DFT results

## (100)-oriented V surface (space group Pm-3n)
r²SCAN results
r²SCAN adsorption energy E_ads of molecularly adsorbed H2O: -1.02 eV

## (10-14)-oriented RbTbSe2 surface (space group R-3m)
r2SCAN+rVV10 results
remark: 4f levels left out
EA (semi-local DFT): 2.60 eV
semilocal ionisation potential IP = E_vac − E_V: 4.81 eV

## (110)-oriented Mg2Te3O8 surface (space group C2/c)
r²SCAN results
VBM depth below vacuum: 6.49 eV

## LaLuO3 (space group Pnma), (100) surface
DD-RSH-CAM, as a correction to r2SCAN results
DD-RSH-CAM ionization potential: 7.25 eV
electron affinity χ calculated with DD-RSH-CAM: -0.35 eV

## LiScO2 (space group I41/amd), (001) surface
r²SCAN results
remark: on (001), next to O and Sc
dissociative chemisorption energy of H2 with fragments on neighbouring sites at the r²SCAN level: 0.52 eV

## hexagonal GdInO3, F interstitial
r²SCAN results
volume change on inserting one F atom: 3.4 Å^3
M_tot(host cell + one F atom) − M_tot(host cell): -0.28 μ_B

## cubic RuO4
r²SCAN results
enthalpy of formation: -0.68 eV/atom
measured: RuO4 (phase not stated): formation enthalpy -239.3 kJ/mol

## zinc-blende AlAs
r2SCAN+rVV10 results
D_calc: 3.73 g/cc
atomization energy per atom: 4.01 eV/atom
measured: density 3.76 g/cm³ (cubic, 300 K), cohesive energy 178 kcal/mol (four-coordinate structure)

## SnS2 (space group P2_1/c)
rev-vdW-DF2 results
net spin moment: 0.00 Bohr magnetons per atom

## (11-26)-oriented PbInTe2 surface (space group R-3m)
r2SCAN+rVV10 results
surface formation energy: 0.40 J m⁻²

## Sc3Mg3In2 (space group Pm)
r2SCAN+rVV10 results
net spin moment: 0.00 Bohr magnetons per atom

## SrTb2O4 (space group Pnma)
r²SCAN results
D_calc: 7.53 g/cc
E_compound − E_competing phases: -5 meV per atom